Calculated properties

the product complex for the gas-phase ligand-exchange reaction WH3Cl3 + AlH3 → WH4Cl2 + AlH2Cl (singlet spin state) was studied in r2SCAN-D4//ωB97X-D3(BJ) (remark: not checked against measurements), where its H − H(separated reactants) at 298 K equals -227.3 kJ/mol. Within r2SCAN on HSE06 geometries, the complex formed by a substitutional germanium impurity at the aluminum site and a substitutional zinc impurity at the aluminum site (GeAl–ZnAl) in alpha-Al2O3 (charge +1, spin 1/2, about C1 symmetry, nucleus: Al with 6 O at 1.85 to 1.95 Å, 1.86 Å from the atom with the most spin) is found to have an e²qQ/h of ²⁷Al of -1.79 MHz and a spin-up minus spin-down electron count in the atom's Voronoi cell of -0.003 electrons. The etch step (*O)Si(OH)3 + H2O(g) + H2O(g) → *OH + H2O(g) + Si(OH)4(g) (H2O breaking the last Si-O back bond, with a second H2O as the proton's relay; once the site has reacted with 2 H2O) on SiO2 (amorphous, free surface OH: 1.4 nm⁻²) (four-coordinate Si site, Si-O = 1.62/1.62/1.63/1.64 Å in the initial state, 1.64 Å bond dissociates, 1.45 nm² periodic cell) was studied in r2SCAN+rVV10 (remark: one patch of a glass that a learned potential made; one site of one small amorphous model; the surface is metastable, as it has a lower form), where its Si-O distance at the transition state (a bond that the reaction forms) equals 1.73 Å, its O···H distance in the TS, shorter of the two bonds that form equals 1.13 angstrom, its transition-state O-H distance, longer of the two bonds made equals 1.39 angstrom, its O···H distance in the TS, shorter of the two bonds that break equals 1.08 angstrom, its O-H bond length at the saddle point, longer of two broken bonds equals 1.29 angstrom and its scissile Si–O bond length in the transition structure equals 1.85 angstrom. a substrate-free film of 8 cation planes cut parallel to (100) from a halite-type GaN crystal (Fm-3m) (2×2 supercell, 2 H2O adsorbed on each surface per 36 Å² cell) was studied in one-shot HSE06 on r2SCAN+rVV10 orbitals and geometries (remark: not checked against measurements), where its energy of the parent crystal relative to bulk wurtzite (P63mc) equals 971.7 meV per cation. Pd-for-Zr substitution in amorphous Zr41Si11N48 (averaged over the different sites) was studied in PBEsol on r2SCAN geometries (remark: not checked against measurements; a learned potential made the glass; other atoms move most in some hops; some hops don't start from their lowest state; sites were chosen for an easy hop of the host's atom), where its energy barrier for hopping into an adjacent Zr vacancy equals 0.62 eV. Within optB88-vdW//rev-vdW-DF2, Ti(N(CH3)2)2Cl2 adsorbed on Si/Ti-terminated C54-TiSi2(131) (axes a < b < c) (remark: the same calculation in rev-vdW-DF2 missed its lab check on binding energies) is found to have a harmonic Gibbs free energy of adsorption at 10 Pa and 200 °C of -1.60 eV, a harmonic Gibbs free energy of adsorption at 10 Pa and 300 °C of -1.25 eV and a harmonic Gibbs free energy of adsorption at 10 Pa and 400 °C of -0.90 eV. Within r2SCAN+rVV10, the polar Pca2₁ phase of HfO2 with 6.25 cat.% Ba and compensating vacancies on 3.12% of O sites ((001)-oriented film, ε = -2% (biaxial), one Hf30Ba2O62 special quasirandom structure, monodomain, x1 along the long cell axis, x3 along P referenced to fluorite) (remark: not checked against measurements) is found to have an elastic stiffness coefficient c44 (Voigt notation) of 96 GPa, an elastic stiffness coefficient c55 (Voigt notation) of 95 GPa and an elastic stiffness coefficient c66 (Voigt notation) of 129 GPa. bond scission in Si3H8* to give SiH3SiH2* and SiH3* on Si-terminated Mo3Si(110) with a pre-existing I adlayer of 5.9 atoms per nm² (in-plane cell area 1.35 nm²) was studied in harmonic transition-state theory on rev-vdW-DF2 (remark: this method missed its lab check on clean surfaces' barriers; the layer rearranges into a higher form than its reference, and a lower one may exist; no saddle, and the path may rise further), where its base-10 logarithm of the reaction probability per incident gas molecule at 300 °C, if not blocked by the layer equals -17.3.